DFT results

DFT (LDA) gives UPb2 (Cmmm) a net moment of 0.85 μB per atom.